DFT results

rhombohedral Hf$_3$Si$_3$N$_8$ (space group No. 166) | optB88-vdW | direction-averaged hole mass m$_h$ (harmonic mean) 0.663 m₀
tetragonal CdTl$_2$SiSe$_4$ (space group No. 121) | r2SCAN | direction-averaged hole mass m$_h$ (harmonic mean) 0.705 m₀